Simulation summary

Tm3ScS6 (Ia-3) was studied in DFT-HSE06 (remark: 4f levels left out), where its theoretical E_g^dir equals 3.10 eV.
Within r2SCAN+U+rVV10, TiW2O7 (P2_1) is found to have an atomic volume of 11.3 Å³/atom.
Within r2SCAN+U, MgCoFe2Mo2O8 (C2/m) is found to have an atomic volume of 11.3 Å³/atom.
Re9Os9B2 (Pmm2) was studied in DFT-r2SCAN, where its heat of formation equals -0.12 eV atom⁻¹.
Ca3ZrO5 (P2_1/c) was studied in DFT-r2SCAN, where its calculated density equals 3.99 g/cm3, its signed distance to the hull of all other phases (positive above) equals 33 meV atom⁻¹ and its cohesive energy equals 6.30 eV atom⁻¹.
Within r2SCAN+U+rVV10, CrSi4O11 (P1) is found to have a theoretical band gap of 1.54 eV.
Within r2SCAN+rVV10, BiFeO3 (BFO) (P6_3cm) is found to have an E(trial's own order) − E(lowest order found, collinear or not) of 0.0 meV per magnetic atom, a frozen-geometry noncollinear (NCL) energy gain of 13.2 meV per magnetic atom, a noncollinear stabilization energy relative to the most stable collinear configuration of 0.0 meV per magnetic atom, an E(lowest coplanar or collinear) − E(noncoplanar) of 0.0 meV per magnetic atom, a stabilisation of the most favourable collinear or non-collinear magnetic structure with respect to FM of 214 meV per magnetic atom and a magnetisation with non-collinear order allowed of 0.00 T.
Cs4(OCN)Cl3 (I4mm) was studied in DFT-r2SCAN, where its atomic volume equals 30.8 Å³/atom.
Within DFT-r2SCAN, Cu2Zn3O4 (Pc) is found to have a theoretical band gap of 0.00 eV.
Within G0W0@HSE06 with spin-orbit coupling, CaIn2Sb2 (R-3m) (start: HSE06) is found to have a G0W0 class margin of 0.35 eV, a signed inversion gap at the G0W0 level (negative when bands are inverted) of 0.35 eV and a persistent inversion energy in the single-shot GW approximation of 0.35 eV.
Within DFT-r2SCAN, Cu5RuO4 (P2_1/m) is found to have a theoretical band gap of 0.00 eV.
Within DFT-r2SCAN, Ni2Pt3 (Cmmm) is found to have a heat of formation of -0.10 eV atom⁻¹.